K3(SeO4)F in I4/mcm; r2SCAN; electron density of states mass: 0.66 m_e; effective density of conduction states at 300 K: 1.3e+19 per cm³; distance to the next conduction band: 1.12 eV; hole mass: 3.9 m_e; hole density of states mass: 9.5 m_e; effective density of valence states at 300 K: 7.4e+20 per cm³